Simulation summary

Crystal; Case; Method; Remark; Initial-state part of the In 3d5/2 shift (relative to In bonded to 3 C in gaseous InMe3, after adding the adsorbate-free surface's work function) [eV]
fully NH-covered TiN(111), with NH on the N sites that continue the bulk lattice; "In atom (in C2H6In; bonded to 2 C, and to 2 N of the surface) of the adsorbed product of the step N-H* + InMe3 → N-InMe2* + CH4, coverage 1.08 per nm²"; r2SCAN ΔSCF on r2SCAN+rVV10 geometries; "not checked against measurements; an idealized termination; the product may have lower forms"; -1.09